Calculated properties

Q: What does transition-state theory on r2SCAN+rVV10 give for the reaction SiH4(g) → SiH3* + H* (dissociative adsorption) at facing atoms of two dimer rows (bare Si and bare Si) on clean Si(001)-2x1 (periodic surface cell, 2.36 nm²) (remark: this method missed its lab check on barriers; a state with two lone dangling bonds may have a lower, spin-polarized form)?
A: The log10(rate/s⁻¹) per free site from the gas at 1 Torr, 600 °C is 4.5, the log10(rate/s⁻¹) per free site from the gas at 1 Torr, 800 °C is 4.2 and the log10(rate/s⁻¹) per free site from the gas at 1 Torr, 1000 °C is 4.0.